{"compound": "anatase polymorph of TiO₂ with 1 Be and 1 W incorporated substitutionally at Ti sites for every 16 formula units", "system": "lowest arrangement found, stress-free, space group P1, the ideal anatase cell's axes a ≤ b", "method": "PBEsol on r2SCAN+rVV10 geometries", "remark": "not checked against measurements", "mean Born dynamical charge of titanium in the a direction [e]": 6.42, "average Born effective charge of Ti along the b axis [e]": 6.30, "mean Born effective charge Z*cc of Ti [e]": 5.59, "mean Born dynamical charge of tungsten in the a direction [e]": 7.87, "average Born effective charge of W along the b axis [e]": 7.79, "mean Born effective charge Z*cc of W [e]": 6.64}